Calculated properties

According to HSE06, an O vacancy with added 2 H near the interface of amorphous Al2O3 on β-Ga2O3(-201) (1.1 Å into the β-Ga2O3 from interface 1) (remark: one site in one model; shallow levels aren't counted; the passivant doesn't stay bonded at the defect; includes a wider rearrangement of the stack) has a stable charge with the Fermi level at the VBM of β-Ga2O3 of 4 e and a stable charge with the Fermi level at the CBM of β-Ga2O3 of 2 e.